gas-phase reaction Si(CH3)3(NHSi(CH3)3) + SiCl(OSiH3)3 → SiCl(CH3)3 + Si(CH3)3(NHSi(OSiH3)3), second reactant: a molecular model of a chloride; surface modeled: silica; ωB97X-D3(BJ); 298 K reaction entropy at 1 bar: -27.7 J/(mol K); zero-point energy difference (products minus reactants): 1.8 kJ mol⁻¹
gas-phase insertion Si(CH3)3(N(CH3)2) + SiCl2 → CH3N(CH3)Si(CH3)2SiCl2CH3; ωB97X-D3(BJ); 298 K reaction entropy at 1 bar: -168.6 J/(mol K); zero-point energy difference (products minus reactants): 6.9 kJ mol⁻¹
gas-phase reaction Si(CH3)3(NHSi(CH3)3) + Si(O)(OSiH3)2 → Si(CH3)3(NHSi(OSiH3)2(OSi(CH3)3)), second reactant: a molecular model of a silanone, which is an Si=O; surface modeled: silica; ωB97X-D3(BJ); 298 K reaction entropy at 1 bar: -190.9 J/(mol K); zero-point energy difference (products minus reactants): 7.9 kJ mol⁻¹
gas-phase reaction of Ni(CO)₃ with NH₃ giving the oxidative-addition product NiH(NH₂)(CO)₃; ωB97X-D3(BJ) (remark: a species has a lower, rearranged form); 298 K reaction entropy at 1 bar: -132.2 J/(mol K); zero-point energy difference (products minus reactants): -1.9 kJ mol⁻¹
gas-phase reaction of Co(CO)₂(NO) with CH₃OH giving the oxidative-addition product CoH(CH₃O)(CO)₂(NO); ωB97X-D3(BJ) (remark: spin-contaminated; a species has a lower, rearranged form; the path may end in a higher isomer of the product); 298 K reaction entropy at 1 bar: -154.6 J/(mol K); zero-point energy difference (products minus reactants): -6.9 kJ mol⁻¹
gas-phase abstraction reaction of H atoms with BBr₃ to give BBr₂ and HBr; ωB97X-D3(BJ); 298 K reaction entropy at 1 bar: 53.7 J/(mol K); zero-point energy difference (products minus reactants): 9.7 kJ mol⁻¹
the gas-phase insertion Al(CH3)2Cl + SiCl2 → Al(SiCl3)(CH3)2; ωB97X-D3(BJ); 298 K reaction entropy at 1 bar: -166.0 J/(mol K); zero-point energy difference (products minus reactants): 5.0 kJ mol⁻¹
gas-phase reaction Si(CH3)3(NHSi(CH3)3) + Si(O)(OSiH3)3 → Si(CH2)(CH3)2(NHSi(CH3)3) + Si(OH)(OSiH3)3, second reactant: a molecular model of a non-bridging oxygen, which is an Si-O radical; surface modeled: silica; ωB97X-D3(BJ); 298 K reaction entropy at 1 bar: 3.3 J/(mol K); zero-point energy difference (products minus reactants): -4.4 kJ mol⁻¹
gas-phase ligand exchange Ti(CH3CH(CH3)O)4 + AlH3 → TiH(CH3CH(CH3)O)3 + AlH2(CH3CH(CH3)O); ωB97X-D3(BJ); 298 K reaction entropy at 1 bar: 45.4 J/(mol K); zero-point energy difference (products minus reactants): 4.6 kJ mol⁻¹
gas-phase reaction Si(OCH3)3(CH2CH2CH3) + Si(NH2)4 → Si(NH2)3(NHSi(OCH3)2(CH2CH2CH3)) + CH3OH, second reactant: a molecular model of an amino group; surface modeled: silicon nitride; ωB97X-D3(BJ); 298 K reaction entropy at 1 bar: -11.5 J/(mol K); zero-point energy difference (products minus reactants): -1.1 kJ mol⁻¹
ligand redistribution SiHCl₃(g) + AlCl₃(g) → SiCl₄(g) + AlHCl₂(g); ωB97X-D3(BJ); 298 K reaction entropy at 1 bar: -7.5 J/(mol K); zero-point energy difference (products minus reactants): -4.6 kJ mol⁻¹
gas-phase reaction MoOF4 + SiH3NHSiH3 → MoO(N(SiH3)2)F3 + HF, second reactant: a molecular model of an imide bridge; surface modeled: silicon nitride; ωB97X-D3(BJ); 298 K reaction entropy at 1 bar: -30.2 J/(mol K); zero-point energy difference (products minus reactants): -6.0 kJ mol⁻¹
gas-phase reaction Hf(CH3O)(MeCp)2(CH3) + SiH3OH → Hf(OSiH3)(CH3O)(MeCp)2 + CH4, second reactant: a molecular model of a lone silanol, in its smallest model; surface modeled: silica; ωB97X-D3(BJ); 298 K reaction entropy at 1 bar: -31.0 J/(mol K); zero-point energy difference (products minus reactants): 1.0 kJ mol⁻¹
gas-phase oxidative addition Ru(chd)(CO)2 + HCl → RuH(chd)Cl(CO)2, chd: 1,3-cyclohexadiene; ωB97X-D3(BJ) (remark: the path may end in a higher isomer of the product); 298 K reaction entropy at 1 bar: -155.7 J/(mol K); zero-point energy difference (products minus reactants): 10.4 kJ mol⁻¹
In(CH₃)₃ + OH → In(CH₂)(CH₃)₂ + H₂O (abstraction, gas phase); ωB97X-D3(BJ); 298 K reaction entropy at 1 bar: 10.8 J/(mol K); zero-point energy difference (products minus reactants): 0.1 kJ mol⁻¹
TiI₄ + SiH₃ → TiI₃ + SiH₃I (abstraction, gas phase); ωB97X-D3(BJ); 298 K reaction entropy at 1 bar: 25.4 J/(mol K); zero-point energy difference (products minus reactants): 8.1 kJ mol⁻¹